Calculated properties

- Sn4S7Te (Pm), neutral Sn vacancy (site 4 of 4), 24-atom cell, from the pure elements: PET-OMAD-S (machine-learned potential) (remark: doubtful: it includes the strain energy of another functional's geometry) formation energy 3.39 eV
- GaAl4P4As (Cm), (010) surface, 3.9 Å film: DFT (PBEsol) surface energy 0.75 J/m²
- Ca2BiSb (R3m), (11-20) surface, 7.3 Å film: HSE06 hybrid DFT ionization energy 3.94 eV
- YScO3 (Pnma): r2SCAN+D3(BJ) formation energy -3.92 eV per atom
- YPd6Cu6 (C2/m), neutral antisite palladium on the copper sublattice (site 2 of 2), 26-atom supercell: r2SCAN+D3(BJ) density of states within about 0.4 eV of the Fermi level 0.308 states/eV per atom
- La2ScZrAs4 (P2/m), neutral La vacancy (site 1 of 2), 32-atom cell: HSEsol density of states within about 0.4 eV of the Fermi level 0.131 states/eV per atom
- Hf3Cu (P4/mmm), zinc substitutional on copper, on 1 of 8 sublattice sites: DFT (PBEsol) substitution energy 0.02 eV
- SrIr4Ga2Ge4 (I-42m), (001) surface, 13.4 Å film: OFR2 calculated band gap 0.00 eV